Within PBEsol0+SOC, ordered GaP$_{0.4}$As$_{0.4}$Sb$_{0.2}$ in R3m (+1% biaxial strain in the (10-10) plane, other dimensions held) is found to have a calculated smallest direct gap of 0.878 eV, an energy relative to the unstrained cell of 2.706 meV/atom and a mean in-plane stress, positive in tension of 1.888 GPa.
Within HSE06, ordered Ga$_{0.5}$Al$_{0.25}$In$_{0.25}$P in Amm2 is found to have a calculated band gap of 1.87 eV.
Within PBEsol, Mg$_{2}$LaCuP$_{3}$ in P6$_{3}$/mmc is found to have an elastic constant C33 of 117.8 GPa, an elastic constant C44 of 9.94 GPa, a Poisson's ratio (Hill average) of 0.371, a longitudinal speed of sound in a polycrystal of 5.048 km/s, a transverse speed of sound in a polycrystal of 2.286 km/s and an elastic Debye temperature of 275.2 K.
Within r2SCAN, Ga$_{3}$As$_{2}$Sb in Cmc2$_{1}$ is found to have a lattice constant a of 4.109 Å, a lattice constant b of 21.32 Å, a lattice constant c of 6.765 Å, a density of 5.389 g/cm³ and a mean distance to the nearest neighbour of 2.484 Å.
Within PBEsol, HfTa$_{2}$W$_{3}$ in Amm2 is found to have a density of states within about 0.2 eV of the Fermi level of 0.874 states/eV per atom, a shear modulus (Hill average) of 81.30 GPa, a Young's modulus (Hill average) of 218.3 GPa, a Drude plasma energy (mean over directions) of 6.579 eV, a resistivity times mean free path, ρλ (mean over directions) of 6.963 10⁻¹⁶ Ω m² and a Poisson's ratio (Hill average) of 0.342.
Within MACE-MPA-0 (machine-learned potential), Ti2Se in P63/mmc is found to have a lowest optical phonon at the zone centre (negative if imaginary) of 79.36 cm⁻¹.
Within HSE06, Cr$_{2}$Co in Fd$\bar{3}$m (-1% biaxial strain in the (111) plane) is found to have an energy relative to the unstrained cell of 3.756 meV/atom and a mean in-plane stress, positive in tension of -5.393 GPa.
Within PBEsol, V$_{3}$Cr$_{2}$W$_{7}$ in Immm (+1.2% biaxial strain in the (100) plane) is found to have a volume of 14.4 Å³/atom.
ordered BiSbS$_{0.5}$Se$_{0.5}$Te$_{2}$ in Cm (+2% uniaxial strain along [001], other dimensions held) was studied in r2SCAN+D3(BJ), where its energy relative to the unstrained cell equals 2.820 meV/atom and its uniaxial stress, positive in tension equals 1.390 GPa.
PbCdO$_{2}$ in Pnma (at 8 GPa) was studied in r2SCAN, where its static dielectric constant equals 21.9.
LiTiPtTl in F$\bar{4}$3m was studied in PBEsol, where its formation energy equals -0.48 eV/atom.
Within rVV10, SiSSe in Ima2 (remark: doubtful: it relaxed to a cell whose proportions differ from the given one's by over 8%) is found to have a lowest optical phonon at the zone centre (negative if imaginary) of 66.03 cm⁻¹.
MoZn$_{4}$ in Im$\bar{3}$m was studied in PBEsol (remark: without LO-TO splitting), where its highest zone-center phonon frequency equals 287 cm-1.
MgIn2HfO6 in R3 was studied in RPA@r2SCAN, where its formation energy equals -2.62 eV/atom.
Within AM05, ordered Hg$_{0.5}$Zn$_{0.5}$O in R3m is found to have a volume of 14.4 Å³/atom.
Within HSE06, Ta5NbC3 in P3m1 (remark: doubtful: it includes the strain energy of another functional's geometry) is found to have a formation energy of -0.77 eV/atom.